First-principles data

Calculations on zinc substituting for indium (Zn_{In}) (4-fold site) in TlIn₃SbBi₃ in Amm2, orthorhombic (8.33% Zn substitution) with r2SCAN yield a near-Fermi-level density of states (DOS, window half-width ≈ 0.4 eV) of 0.373 states/eV per atom.

Calculations on AgW in Pm3̄m, cubic with SevenNet-0 (machine-learned potential) yield a mixing energy relative to W and Ag in the Im3̄m structure of 1114 meV atom⁻¹.

Calculations on Zr₃NbN₄ in I4/mmm, tetragonal with r²SCAN+rVV10 yield a near-Fermi-level density of states (DOS, window half-width ≈ 0.4 eV) of 0.398 states/eV per atom.

Calculations on the (10-11) surface of α-Ga2O3 in R-3c (4.1 Å film) with HSE06@PBE yield a theoretical minimum direct band gap of 4.066 eV. As measured, bulk Ga2O3 (corundum, R-3c) has a smallest direct gap of 5.32 eV.